Calculated properties

| formula | symmetry | system | functional | remark | m_e* [m_0] |
|---|---|---|---|---|---|
| SnZrSi2O8 | No. 82 | +1.5% biaxial strain parallel to (001) | PBEsol | - | 0.46 |
| C4H5N3O5 | No. 2 | - | HSE06+D3(BJ) | doubtful | 3.97 |
| Cd4SSe2Te | No. 115 | +1% axial strain along [001] at fixed cross-section | PBEsol | - | 0.05 |
| ZrHf2Ca2O8 | No. 12 | - | TASK | - | 1.10 |